DFT results

| Crystal | Case | Functional | Remark | ε(+2/+1) − E_VBM, a-In2O3 [eV] | ε(+1/0) − E_VBM, a-In2O3 [eV] |
|---|---|---|---|---|---|
| an O vacancy with added 2 F near the interface of amorphous HfO2 on amorphous In2O3 | 0.6 Å into the amorphous In2O3 from interface 1 | HISS | one site in one model; a metastable level in HSE06; the same calculation in HSE06 missed its lab check | 1.62 | 1.05 |